monoclinic bismuth dioxide (0 0 1) [C2/c, No. 15], 6.6 Å thick / vdW-DF2 (remark: doubtful: it includes the strain energy of another functional's geometry) / surface energy: 0.89 J/m^2